DFT results

## RuO4 on Ru(0001) precovered with 0.25 ML O in hcp sites, (2×2) cell, adsorbed without dissociation, 0.99/nm²
r2SCAN+rVV10 results
remark: partly dissociated, with a bond stretched by over 18%; at best metastable, as a reacted form is lower in r2SCAN+rVV10
shortest O(adsorbate)-Ru(surface) bond length: 2.08 Å
largest Δr(Ru–O) upon adsorption: 0.307 Å